DFT results

We ran r2SCAN + transition-state theory with a kT/h prefactor on an O dangling bond (backed by one Si) near the interface of SiO2 on Si(110) (5.7 Å into the amorphous SiO2 from interface 1, total charge 0, reaction: O-H → bare O + H on a nearby anion) (remark: one path at one site in one model; not checked against measurements) and found that its log10 of the zero-point-corrected forward rate per second (at 125 °C) is -18.0 and its log10 of the zero-point-corrected forward rate per second (at 400 °C) is -5.1.
We ran optB86b-vdW on r2SCAN geometries on molybdenum substituting for silicon (Mo_Si) in Ni2 Si1 (Pnma, No. 62) (remark: not checked against measurements) and found that its solution energy (against bulk Mo and bulk Si) is 2.73 eV.
When Ti on Si's site next to interstitial N in 4H-SiC (P63mc) (4H polytype, charge +2, Cs symmetry) is calculated with r2SCAN meta-GGA, the bond length N-C (at the defect) is 1.263 Å and the net spin moment is 1 μB.
We ran r2SCAN meta-GGA on one impact of a neutral 50 eV Ar atom on HF-dosed α-quartz SiO2(0001) (9.7 geminal silanols nm⁻², 2.8 HF nm⁻²) (incident along the normal, on a line that passes 1.49 Å from H 2.4 Å above the top and 1.65 Å from O 1.6 Å above the top, slab at 0 K) (remark: not checked against measurements; a longer run might end differently; one trajectory, not a mean) and found that its lasting energy change (of the relaxed slab holding the Ar and whatever left it, at rest, over the untouched slab and the free projectile) is 2.34 eV.
We ran HSE06-D3(BJ)//r2SCAN+rVV10 on the ligand transfer F* + Al(CH3)3 → CH3* + AlF(CH3)2, which hands CH3 to a top In atom (originally bonded to 3 O and 3 F; already with 2 CH3 in place of as many F; already 2.7 Å from its original site) on fluorinated (111) facet of bixbyite In2O3 carrying 3.4 F per square nanometre (lateral cell area of 1.78 nm²) (remark: r2SCAN+rVV10 missed its lab check on barriers; a higher saddle may lie on the way; the reagent may bind far more strongly at the surface's O) and found that its activation barrier (from the adsorbed state) is 0.88 eV.
We ran transition-state theory with Eckart tunneling on PW6B95-D3(BJ)//ωB97X-D3(BJ) on the gas-phase reaction of Sb(N(CH3)2)3 with atomic oxygen to form Sb(CH3NCH2)(N(CH3)2)2 and OH (remark: in ωB97M-V at 300 °C it's limited by collisions, so only an upper bound; overstated, as the saddle lies below the reactants; the pair may be trapped as a complex) and found that its log10 of the rate constant in cm³ molecule⁻¹ s⁻¹ (100 °C, high-pressure limit) is -9.2, its log10 of the rate constant in cm³ molecule⁻¹ s⁻¹ (200 °C, high-pressure limit) is -9.2, its log10 of the rate constant in cm³ molecule⁻¹ s⁻¹ (300 °C, high-pressure limit) is -9.2 and its log10 of the rate constant in cm³ molecule⁻¹ s⁻¹ (400 °C, high-pressure limit) is -9.1.
We ran HISS on scandium substituting for titanium (Sc_Ti) in anatase TiO2 (spin magnetic moments of 1 and 0 μB in charge states 0 and -1, respectively) (remark: the same atoms are lower as another defect; the carrier changes its orbital on the way; such barriers missed their lab check, and real ones can be far lower) and found that its classical capture barrier from the configuration-coordinate curves (electron capture at charge 0) is 0.36 eV and its Marcus capture barrier (electron capture at charge 0) is 0.34 eV.
When Al3 Ta1 (I4/mmm, No. 139) (D0₂₂, ideal shear in the (001)[010] system, relaxed (other stresses zero)) is calculated with r2SCAN meta-GGA (remark: past the first instability in r2SCAN), the lowest phonon frequency (over a small supercell's wavevectors without the translations, negative if imaginary, at 24.5% shear strain) is -1.73 THz.